Simulation summary

formula & symmetry & lab value & method & result \\
\hline
CsNiO3 & P63/mmc & - & r2SCAN meta-GGA & density 4.77 g/cc; cohesive energy 3.79 eV atom⁻¹; DOS at E_F 0.646 per eV per atom \\
MgFeMo2O8 & C2/m, No. 12 & - & r²SCAN+U & density 4.07 g/cc; E_hull (compound itself excluded from the hull) 7 meV/atom \\
Cs2InBi & R3 & - & r2SCAN meta-GGA & density 5.26 g/cc; E_hull (compound itself excluded from the hull) 41 meV/atom; cohesive energy 1.97 eV atom⁻¹ \\
LiLa4CuO8 & Cmmm, No. 65 & - & DFT (PBE) & density 6.12 g/cc; cohesive energy 6.12 eV atom⁻¹ \\
Ca2CuOsO6 & P21/c & - & r2SCAN meta-GGA & density 6.27 g/cc; cohesive energy 5.30 eV atom⁻¹; DOS at E_F 0.289 per eV per atom \\
SrTc2O6 & P-31m & - & r2SCAN meta-GGA & density 5.03 g/cc; E_hull (compound itself excluded from the hull) 62 meV/atom; cohesive energy 5.49 eV atom⁻¹; DOS at E_F 0.05 per eV per atom \\
BaSrTe4 & P4/nbm & - & DFT (PBE) & density 5.44 g/cc; E_hull (compound itself excluded from the hull) 17 meV/atom; cohesive energy 3.37 eV atom⁻¹ \\
rock-salt strontia & Fm-3m, No. 225 & density = 5.05 g/cm³ (cubic), cohesive energy = 5.205 eV per atom & r2SCAN meta-GGA & density 5.01 g/cc; E_hull (compound itself excluded from the hull) -830 meV/atom; cohesive energy 5.29 eV atom⁻¹ \\
PmHBr2 & P63/mmc, No. 194 & - & rev-vdW-DF2 & density 5.41 g/cc; E_hull (compound itself excluded from the hull) -58 meV/atom \\
CuB3Se5 & P1, No. 1 & - & r2SCAN meta-GGA & density 5.31 g/cc; E_hull (compound itself excluded from the hull) 84 meV/atom; cohesive energy 4.04 eV atom⁻¹ \\
Li2Mn3Te4 & C2/m, No. 12 & - & r²SCAN+rVV10 & density 4.70 g/cc; E_hull (compound itself excluded from the hull) 25 meV/atom; cohesive energy 3.37 eV atom⁻¹ \\
MnTiN2 & P4/mmm, No. 123 & - & r2SCAN meta-GGA & density 5.79 g/cc; E_hull (compound itself excluded from the hull) -3 meV/atom; cohesive energy 5.64 eV atom⁻¹; DOS at E_F 0.34 per eV per atom \\
Cr3O5 & C2/c, No. 15 & - & r²SCAN+U & density 4.96 g/cc; DOS at E_F 0.139 per eV per atom \\
U2Ru3Pt3 & Pmmm, No. 47 & - & r2SCAN meta-GGA & density 17.17 g/cc; cohesive energy 6.47 eV atom⁻¹; DOS at E_F 1.257 per eV per atom \\
Cs8Fe2O3Te4 & P-3m1, No. 164 & - & r²SCAN+rVV10 & density 4.50 g/cc; cohesive energy 3.40 eV atom⁻¹ \\
Na2CuAs & P63/mmc, No. 194 & - & r2SCAN meta-GGA & density 3.90 g/cc; E_hull (compound itself excluded from the hull) 104 meV/atom; cohesive energy 2.59 eV atom⁻¹ \\